rVV10 predicts that a neutral missing sulfur atom (site 3 of 4) in SnTi2ZrS8 (P2/m) (cell size N_atoms = 24) has a density of states within about 0.4 eV of the Fermi level of 0.216 states/eV per atom.
DFT-HSE06 gives Nb2ScO6(0 1 0) surface (P2_1/c) (t_film = 4.8 Å) (remark: doubtful: the k-points may have missed a band edge, or a crossing of bands) a theoretical smallest direct gap of 0.517 eV.
r2SCAN+D3(BJ) predicts that MoW4S6Te4 (Cm) has a lattice constant a of 13.67 Å, a lattice constant b of 3.310 Å, a lattice constant c of 14.85 Å, a density of 7.990 g/cm³, a mean distance to the nearest neighbour of 2.483 Å and a β of the conventional cell of 108.3 °.
HSEsol gives C14 Laves phase Re2Lu(10-10) surface (t_film = 9.2 Å) a work function of 3.38 eV.
DFT-HSE06 predicts that In2F3(0 1 0) surface (C2/m) (t_film = 6.5 Å) has a theoretical smallest direct gap of 2.185 eV.
DFT-PBEsol predicts that the (11-20) surface of VNiGa (P63/mmc) (8.2 Å film) has a work function of 4.98 eV.
DFT-r2SCAN predicts that Cu2ZrSi2(1 0 0) surface (I4/mmm) (t_film = 11.2 Å) has a mean distance to the nearest neighbour of 2.408 Å, a distance between the film's outermost nuclei of 9.689 Å and a shortest distance between two atoms of 2.282 Å.
DFT-r2SCAN gives NiNbHfSi2(0 1 0) surface (C2/m) (t_film = 3.8 Å) a density of states within about 0.2 eV of the Fermi level of 0.490 states/eV per atom.
DFT-PBEsol gives Ti8C3N2 (C2/m) a formation energy of -1.17 eV/atom.
r2SCAN+D4 predicts that a nitrogen atom occupying an oxygen lattice site in lutetia (R-3c) (1 out of 18) has a net spin moment of the cell of 1 μB and a largest spin moment on one atom of 0.702 μB.
PET-OMAD-S (machine-learned potential) predicts that Pt2BaAsSb (P2_1/m) has a volume of 22.2 Å³/atom.
HSE12s gives W2Ta2C3Si(0 1 0) surface (C2/m) (t_film = 7.7 Å) (remark: doubtful: it includes the strain energy of another functional's geometry) a surface energy of 2.51 J/m2.